At the RPBE//rev-vdW-DF2 level, the reaction Ru(C2H5)Cp(CO)2* → Ru(CH3CH)Cp(CO)2* + H* on Ru(0001) precovered with 1.9 (Cp) per nm² (slab cell with a surface area of 1.59 nm²) (remark: the reactant is unbound in this method, so this means little) shows an activation barrier from the adsorbed reactant of 0.70 eV.

According to rev-vdW-DF2, the reaction CH$_{2}$C(C)CH$_{2}$* → CH$_{2}$CCH$_{2}$* + C* on Al-terminated θ-CuAl$_{2}$(001) (remark: this method missed its lab check; the surface itself rearranges; the saddle has no imaginary mode on a rigid slab; a much lower path may exist) has an activation barrier from the adsorbed reactant of 1.79 eV.

At the rev-vdW-DF2 level, HN(CH$_{3}$)$_{2}$* -> N(CH$_{3}$)$_{2}$* + H* on PtSi(011) with Si termination, in the b < a < c setting (remark: this method missed its lab check) shows an activation barrier from the adsorbed reactant of 0.91 eV and an energy of the transition state relative to the gas-phase reactant of -0.76 eV.

According to r2SCAN+rVV10//rev-vdW-DF2, the reaction (Cp)* → cyclo[CCHCHCHCH]* + H* on Rh(111) precovered with 9.9 O per nm² (slab cell with a surface area of 1.01 nm²) (remark: the same calculation in rev-vdW-DF2 missed its lab check on clean surfaces' barriers; the layer rearranges into a higher form than its reference, and a lower one may exist; the search may have missed a lower arrangement of the layer; the slab's lower magnetic state isn't used) has an activation barrier from the adsorbed reactant of 1.69 eV, a reverse activation barrier from the separately adsorbed products of 0.37 eV and an energy of the transition state less that on the clean surface, both relative to the gas of 1.75 eV.

According to rev-vdW-DF2, dissociation of adsorbed CH$_{3}$CCH$_{3}$ into CH$_{3}$CCH$_{2}$* and H* on Si-terminated NiSi$_{2}$(111) (remark: this method missed its lab check) has an activation barrier from the adsorbed reactant of 0.44 eV.

According to optB88-vdW//rev-vdW-DF2, the reaction MoF* → Mo* + F* on Mo/N-terminated β-Mo2N(001) (remark: the same calculation in rev-vdW-DF2 missed its lab check) has an activation barrier from the adsorbed reactant of 1.04 eV.

According to r2SCAN+rVV10//rev-vdW-DF2, the reaction N2H4* → NH2NH* + H* on Ir(111) precovered with 1.2 (MeCp) per nm² (1.61 nm² cell) (remark: the same calculation in rev-vdW-DF2 missed its lab check on clean surfaces' barriers) has an activation barrier from the adsorbed reactant of 0.71 eV and a reverse activation barrier from the separately adsorbed products of 1.04 eV.

According to r2SCAN+rVV10//rev-vdW-DF2, the reaction Al(N(CH3)2)(CH3)* → Al(N(CH3)2)* + CH3* on Al-terminated γ-TiAl(110) (remark: the same calculation in rev-vdW-DF2 missed its lab check; only an estimate, as no saddle converged; the slab's lower magnetic state isn't used) has an activation barrier from the adsorbed reactant of 1.04 eV.